Simulation summary

Task: estimate the rev-vdW-DF2 result for incoming O atom adsorbed on Rh(111) with 3.0 PF<sub>3</sub> per nm² already on the surface (in-plane cell area 1.01 nm²).
Answer: smallest bond length between O of the adsorbate and Rh of the surface 1.98 angstrom